Computed values

Task: estimate the CCSD(T)//ωB97X-D3(BJ) result for gaseous AlEtCl (name: chloro(ethyl)aluminium).
Answer: adiabatic ionization energy 6.86 eV

Q: What does ωB97M-V//ωB97X-D3(BJ) give for gaseous MoCl5 (name: molybdenum pentachloride) (remark: not checked against measurements)?
A: The adiabatic ionization energy is 9.47 eV, the vertical electron affinity is 3.99 eV, the adiabatic electron affinity is 4.39 eV and the anion vertical detachment energy is 4.55 eV.

Task: estimate the B2GP-PLYP-D3(BJ)//ωB97X-D3(BJ) result for gaseous SiI (name: iodosilylidyne radical).
Answer: adiabatic ionization energy 7.15 eV

Task: estimate the r2SCAN-D4//ωB97X-D3(BJ) result for gaseous CuClBr (name: bromochlorocopper) (remark: not checked against measurements).
Answer: adiabatic ionization energy (the cation is rearranged) 10.90 eV

Task: estimate the r2SCAN-D4//ωB97X-D3(BJ) result for gaseous CoO(OH) (name: hydroxooxocobalt) (remark: not checked against measurements; a ground state's spin is unsure).
Answer: adiabatic ionization energy 10.29 eV

Task: estimate the ωB97M-V//ωB97X-D3(BJ) result for gaseous InH2(PMe3) (name: dihydrido(trimethylphosphine)indium) (remark: not checked against measurements).
Answer: adiabatic ionization energy 5.22 eV

Task: estimate the PBE0-D3(BJ)//ωB97X-D3(BJ) result for gaseous SiClI3 (name: chlorotriiodosilane) (remark: not checked against measurements).
Answer: adiabatic ionization energy (the cation is rearranged) 9.12 eV, vertical electron affinity 0.76 eV, adiabatic electron affinity 1.75 eV and anion vertical detachment energy 2.77 eV

Task: estimate the PBE0-D3(BJ)//ωB97X-D3(BJ) result for gaseous Rh(CO)(PH3) (name: carbonyl(phosphine)rhodium) (remark: not checked against measurements; a ground state's spin is unsure).
Answer: adiabatic ionization energy 7.00 eV

Task: estimate the ωB97M-V//ωB97X-D3(BJ) result for gaseous Mn(NH2) (name: amidomanganese) (remark: not checked against measurements; a ground state's spin is unsure).
Answer: adiabatic ionization energy 6.95 eV

Q: What does ωB97M-V//ωB97X-D3(BJ) give for gaseous HfPh(OMe)2 (name: dimethoxo(phenyl)hafnium) (remark: not checked against measurements)?
A: The adiabatic ionization energy (the cation is rearranged) is 5.61 eV.

Task: estimate the ωB97M-V//ωB97X-D3(BJ) result for gaseous ZnCl(C2H4) (name: chloro(ethylene)zinc) (remark: not checked against measurements).
Answer: adiabatic ionization energy 6.76 eV

Q: What does ωB97M-V//ωB97X-D3(BJ) give for gaseous SBr2 (name: sulfur dibromide)?
A: The adiabatic ionization energy is 9.17 eV.

Task: estimate the B2GP-PLYP-D3(BJ)//ωB97X-D3(BJ) result for gaseous TeOF3 (name: trifluorooxotellurium) (remark: not checked against measurements; a ground state's spin is unsure).
Answer: adiabatic ionization energy 10.90 eV

Task: estimate the ωB97M-V//ωB97X-D3(BJ) result for gaseous CF3OCF2 (remark: not checked against measurements).
Answer: adiabatic ionization energy 8.02 eV

Q: What does ωB97M-V//ωB97X-D3(BJ) give for gaseous [GaH3]2 (name: gallium trihydride dimer) (remark: not checked against measurements)?
A: The adiabatic ionization energy (the cation is in loosely held pieces) is 8.94 eV, the adiabatic electron affinity (the anion is rearranged) is 0.65 eV and the anion vertical detachment energy (the anion is rearranged) is 2.91 eV.

Task: estimate the ωB97M-V//ωB97X-D3(BJ) result for gaseous Rh(CO)(OH2) (name: aqua(carbonyl)rhodium) (remark: not checked against measurements; a ground state's spin is unsure).
Answer: adiabatic ionization energy 6.93 eV

Task: estimate the ωB97M-V//ωB97X-D3(BJ) result for gaseous LaEt2 (name: diethyllanthanum) (remark: not checked against measurements).
Answer: adiabatic ionization energy 4.55 eV

Q: What does CCSD(T)//ωB97X-D3(BJ) give for gaseous GaMeI2 (name: diiodo(methyl)gallium) (remark: not checked against measurements)?
A: The adiabatic ionization energy is 9.04 eV and the adiabatic electron affinity is 1.43 eV.

Q: What does ωB97M-V//ωB97X-D3(BJ) give for gaseous CH (name: methylidyne)?
A: The adiabatic ionization energy is 10.67 eV and the adiabatic electron affinity is 1.24 eV.

Task: estimate the B2GP-PLYP-D3(BJ)//ωB97X-D3(BJ) result for gaseous NbO (name: niobium monoxide) (remark: this method's mean absolute error is over its lab check's limit).
Answer: adiabatic ionization energy 7.11 eV

Task: estimate the ωB97M-V//ωB97X-D3(BJ) result for gaseous SiH3NSiH2 (remark: not checked against measurements).
Answer: adiabatic ionization energy 8.82 eV

Task: estimate the B2GP-PLYP-D3(BJ)//ωB97X-D3(BJ) result for gaseous SF2Cl (name: chlorodifluorosulfur).
Answer: adiabatic ionization energy 8.15 eV and adiabatic electron affinity 3.46 eV

Task: estimate the ωB97M-V//ωB97X-D3(BJ) result for gaseous Si(CH2tBu)Cl2 (name: dichloro(neopentyl)silicon) (remark: not checked against measurements).
Answer: adiabatic ionization energy 6.73 eV

Q: What does PBE0-D3(BJ)//ωB97X-D3(BJ) give for gaseous PN (name: phosphorus mononitride) (remark: not checked against measurements)?
A: The adiabatic ionization energy is 11.77 eV, the vertical electron affinity is 0.24 eV, the adiabatic electron affinity is 0.36 eV and the anion vertical detachment energy is 0.43 eV.

Task: estimate the ωB97M-V//ωB97X-D3(BJ) result for gaseous CH2FCF2 (name: 1,1,2-trifluoroethyl radical).
Answer: adiabatic ionization energy 8.20 eV

Task: estimate the r2SCAN-D4//ωB97X-D3(BJ) result for gaseous HNO3 (name: nitric acid) (remark: not checked against measurements).
Answer: adiabatic ionization energy (the cation is in loosely held pieces) 11.14 eV, adiabatic electron affinity (the anion is much stretched) 0.98 eV and anion vertical detachment energy (the anion is much stretched) 2.87 eV

Q: What does ωB97M-V//ωB97X-D3(BJ) give for gaseous Mo(CO)(N2) (name: carbonyl(dinitrogen)molybdenum) (remark: not checked against measurements; a ground state's spin is unsure)?
A: The adiabatic ionization energy is 6.04 eV and the vertical electron affinity is 0.62 eV.

Task: estimate the ωB97M-V//ωB97X-D3(BJ) result for gaseous CdMe2 (name: dimethylcadmium) (remark: not checked against measurements).
Answer: adiabatic ionization energy 8.64 eV

Q: What does ωB97M-V//ωB97X-D3(BJ) give for gaseous CH3SiH2CH2SiH2 (remark: not checked against measurements)?
A: The adiabatic ionization energy (the cation is rearranged) is 6.17 eV.

Q: What does ωB97M-V//ωB97X-D3(BJ) give for gaseous BBr2(PMe3) (name: dibromo(trimethylphosphine)boron) (remark: not checked against measurements)?
A: The adiabatic ionization energy is 5.42 eV.

Task: estimate the PBE0-D3(BJ)//ωB97X-D3(BJ) result for gaseous ZrCl3I (name: trichloroiodozirconium) (remark: not checked against measurements).
Answer: adiabatic ionization energy 9.78 eV and adiabatic electron affinity 1.73 eV

Task: estimate the CCSD(T)//ωB97X-D3(BJ) result for gaseous GeCl4 (name: germanium tetrachloride) (remark: not checked against measurements).
Answer: adiabatic ionization energy 11.44 eV, vertical electron affinity 0.58 eV, adiabatic electron affinity 1.75 eV and anion vertical detachment energy 3.45 eV